Calculated properties

* Li/Hf co-substituted wurtzite AlN with cation-site fractions of 8.33% Li and 16.7% Hf, stress-free, one quasi-random Al36Hf8Li4N48 cell: r²SCAN+rVV10 CN_eff(N) 3.8, mean bond length of nitrogen atoms 1.924 angstrom
* nickel monoaluminide (space group Pm-3m, no. 221), substrate-free layer, 1.07 nm thick, parallel to the (111) plane, 13 atomic layers, both faces Al-terminated, with 7.1 F atoms/nm² adsorbed in an ordered layer on the top face, 300 K, current along [1-21]: PBEsol on rescaled r²SCAN geometries (remark: not checked against measurements) width-normalized ballistic conductance 9.53 G₀/nm, Sharvin conductance per unit area 0.687 ×10¹⁵ S/m², per-area ballistic conductance ratio (G/A)/(G/A)_bulk 0.655, conductivity normalised by its bulk value at the same constant τ 0.536, fraction of the adsorbate-free film's ballistic conductance along the same lattice direction 1.01
* native copper oxide modeled as Cu2O(100) with 5.6 bridging OH nm⁻², inhibitor layer of butanethiol (bound by BuSH + OH* → C4H9S* + H2O), 1.43 nm² cell: optB88-vdW//r²SCAN+rVV10 (remark: r2SCAN+rVV10 missed its lab check on layers' densities and losses) mean reaction energy of the molecules added between 4.2 and 4.9 per nm² -1.35 eV, mean reaction energy of the molecules added between 4.9 and 5.6 per nm² -1.46 eV
* loss of Cl⁻ from gaseous NbCl5(NH3)⁻ to give NbCl4(NH3): ωB97M-V//ωB97X-D3(BJ) (remark: not checked against measurements) ΔE_diss(0 K) 2.36 eV